Calculations on Rh<sub>2</sub>Ti [Cmmm, no. 65] ((001)-plane biaxial strain: +1%) with LDA yield a density of states within about 0.2 eV of the Fermi level of 0.683 states/eV per atom, an energy relative to the unstrained cell of 3.009 meV/atom and a mean in-plane stress, positive in tension of 3.481 GPa.
Calculations on Co<sub>3</sub>NbSi<sub>4</sub> [R3, no. 146] with TM yield a density of states within about 0.2 eV of the Fermi level of 0.850 states/eV per atom.
Calculations on Ni<sub>4</sub>PtZr [F-43m, no. 216] (under an applied pressure of 5 GPa) with N12 yield a density of states within about 0.2 eV of the Fermi level of 0.970 states/eV per atom.
With r²SCAN, we obtain for aluminum monotelluride [Fm-3m, no. 225] a density of states within about 0.2 eV of the Fermi level of 0.443 states/eV per atom and a mean Fermi velocity of 9.716 10⁵ m/s.
With r²SCAN, we obtain for In<sub>2</sub>Te<sub>2</sub>Zn<sub>3</sub> [R-3m, no. 166] a density of states within about 0.2 eV of the Fermi level of 0.442 states/eV per atom.
With AM05, we obtain for NiPZr<sub>2</sub> [Amm2, no. 38] a density of states within about 0.2 eV of the Fermi level of 0.765 states/eV per atom, a mean Fermi velocity of 2.739 10⁵ m/s, a Drude plasma energy (mean over directions) of 3.024 eV and a resistivity times mean free path, ρλ (mean over directions) of 16.27 10⁻¹⁶ Ω m².
With r2SCAN+rVV10, we obtain for Al2GeO [I-42d] a density of states within about 0.2 eV of the Fermi level of 0.059 states/eV per atom.
With r2SCAN+SOC, we obtain for NbHfTaC3 [Imm2] a density of states within about 0.2 eV of the Fermi level of 0.281 states/eV per atom.
Calculations on B<sub>2</sub>Hf<sub>4</sub>InP [P-6m2, no. 187] with r²SCAN yield a density of states within about 0.2 eV of the Fermi level of 0.469 states/eV per atom.
With r2SCAN+rVV10, we obtain for AlSc<sub>3</sub>Si<sub>2</sub> [Immm, no. 71] ([100]–[010] shear strain: +2.25%) a density of states within about 0.2 eV of the Fermi level of 0.542 states/eV per atom, an energy relative to the unstrained cell of 3.172 meV/atom and a shear stress of 2.422 GPa.
Calculations on Au<sub>2</sub>CdGeSe<sub>2</sub>Te<sub>2</sub> [Fmm2, no. 42] with r²SCAN yield a density of states within about 0.2 eV of the Fermi level of 0.069 states/eV per atom.
Calculations on NbV<sub>4</sub>Zr [F-43m, no. 216] (uniaxial strain ∥ [111]: +0.5%) with HSE06 yield a density of states within about 0.2 eV of the Fermi level of 1.434 states/eV per atom, an energy relative to the unstrained cell of -0.168 meV/atom and a uniaxial stress, positive in tension of -0.579 GPa.
With LDA, we obtain for 3R-niobium disulphide [R3m, no. 160] ([11-20]–[0001] shear strain: +4.5%) a density of states within about 0.2 eV of the Fermi level of 0.940 states/eV per atom and a mean Fermi velocity of 2.307 10⁵ m/s.
Calculations on Ti2S [P-3m1] with GGA-PBEsol yield a density of states within about 0.2 eV of the Fermi level of 0.552 states/eV per atom, a Drude plasma energy (along c) of 2.236 eV and a resistivity times mean free path, ρλ (along c) of 27.16 10⁻¹⁶ Ω m².
With GGA-PBEsol, we obtain for Au<sub>2</sub>CuPd<sub>2</sub>Sn [R3m, no. 160] a density of states within about 0.2 eV of the Fermi level of 0.381 states/eV per atom.
Calculations on CTaV [Cm, no. 8] with HISS yield a density of states within about 0.2 eV of the Fermi level of 0.247 states/eV per atom.
With SCAN+rVV10, we obtain for Al<sub>3</sub>Zn [Cmmm, no. 65] a density of states within about 0.2 eV of the Fermi level of 0.312 states/eV per atom and a mean Fermi velocity of 12.55 10⁵ m/s.
With LDA, we obtain for BiMnRu<sub>2</sub> [Fm-3m, no. 225] a density of states within about 0.2 eV of the Fermi level of 0.736 states/eV per atom, a mean Fermi velocity of 2.692 10⁵ m/s, a spin polarisation near the Fermi level of 93.47 % and a largest spin moment on one atom of 3.342 μB.
With r2SCAN-L, we obtain for NiSbSe [Pmn2<sub>1</sub>, no. 31] (constrained to the CuSbSe lattice) a density of states within about 0.2 eV of the Fermi level of 0.651 states/eV per atom.
With GGA-PBEsol, we obtain for MoTa<sub>2</sub>W<sub>4</sub> [R-3m, no. 166] a density of states within about 0.2 eV of the Fermi level of 0.395 states/eV per atom.
With MVS, we obtain for Br<sub>5</sub>CuFr<sub>2</sub> [P4/mmm, no. 123] a density of states within about 0.2 eV of the Fermi level of 0.632 states/eV per atom.
Calculations on InLu<sub>2</sub> [P6<sub>3</sub>/mmc, no. 194] with GAM yield a density of states within about 0.2 eV of the Fermi level of 0.993 states/eV per atom.
With MS-PBEl, we obtain for AlCoIrTi [F-43m, no. 216] (under an applied pressure of 8 GPa) a density of states within about 0.2 eV of the Fermi level of 0.262 states/eV per atom, a mean Fermi velocity of 4.637 10⁵ m/s, a spin polarisation near the Fermi level of 99.99 % and a largest spin moment on one atom of 1.203 μB.
Calculations on BaMg<sub>3</sub> [P6<sub>3</sub>/mmc, no. 194] with GGA-PBEsol yield a density of states within about 0.2 eV of the Fermi level of 1.067 states/eV per atom.
Calculations on Cu<sub>2</sub>NiPt [P4/mmm, no. 123] with r2SCAN+rVV10 yield a density of states within about 0.2 eV of the Fermi level of 1.039 states/eV per atom, a Drude plasma energy (mean over directions) of 6.181 eV, a Drude plasma energy (in the basal plane) of 6.564 eV, a Drude plasma energy (along c) of 5.334 eV, a resistivity times mean free path, ρλ (mean over directions) of 6.927 10⁻¹⁶ Ω m² and a resistivity times mean free path, ρλ (in the basal plane) of 6.025 10⁻¹⁶ Ω m².
Calculations on Sr2Rh [Fm-3m] with LDA yield a density of states within about 0.2 eV of the Fermi level of 0.904 states/eV per atom and a mean Fermi velocity of 3.503 10⁵ m/s.
With HSE06, we obtain for Ag<sub>5</sub>Sc [P-62m, no. 189] a density of states within about 0.2 eV of the Fermi level of 0.440 states/eV per atom.
Calculations on infinite-layer CaCuO<sub>2</sub> ((110)-plane biaxial strain: -1.6%) with HSE06 yield a density of states within about 0.2 eV of the Fermi level of 0.138 states/eV per atom.
With TM, we obtain for PtNO2F6 [Cmmm] (at 2 GPa) a density of states within about 0.2 eV of the Fermi level of 0.586 states/eV per atom, a spin polarisation near the Fermi level of -82.42 % and a largest spin moment on one atom of 0.467 μB.
Calculations on SnGe3C2 [Cm] (at 4 GPa) with HSE06 (remark: doubtful) yield a density of states within about 0.2 eV of the Fermi level of 0.242 states/eV per atom.
With WC, we obtain for CuGaMgPd [F-43m, no. 216] a density of states within about 0.2 eV of the Fermi level of 0.301 states/eV per atom and a mean Fermi velocity of 10.86 10⁵ m/s.
Calculations on La3N2 [R-3m] (on the lattice of Y3N2) with LDA yield a density of states within about 0.2 eV of the Fermi level of 0.360 states/eV per atom.